Simulation summary

Task: estimate the rev-vdW-DF2 result for Al(C₂H₅)Cl on the Al-terminated (110) surface of D0₂₃ ZrAl₃.
Answer: net Bader charge on the adsorbate -0.57 e, work function change on adsorption (one adsorbate per 1.47 nm²) 0.07 eV and highest harmonic wavenumber of the adsorbate 2982 cm-1

Q: What does r2SCAN give for a Si vacancy near the interface of a ZrO₂/SiO₂ stack on Si(001) (1.7 Å inside the Si from Si/SiO₂ interface 1 (top (001) face of Si), site with 4 bonds to Si) (remark: one site in one model; shallow levels aren't counted; a nearby site is lower; a lower state of another sort isn't counted; the defect moves or rebonds away from this site; includes a wider rearrangement of the stack)?
A: The stable charge with the Fermi level at the VBM of Si is 1 e and the stable charge with the Fermi level at the CBM of Si is -1 e.